Formula, Symmetry, Theory, Result
Ba9O25Pb16S14Se2Ti2Zr6, "Fmm2, orthorhombic", "Meep, on r2SCAN with the gap of HSE06", wire-grid PER at 365 nm 43.3 dB; WGP transmission T (λ = 365 nm) 61 %
AsLi5Pd2, "P4/mmm, tetragonal", DFT-r2SCAN, volumetric mass density 4.88 g/cm3; energy relative to competing phases 109 meV per atom; cohesion energy 2.88 eV per atom; electronic density of states at the Fermi level N(EF) 0.16 per eV per atom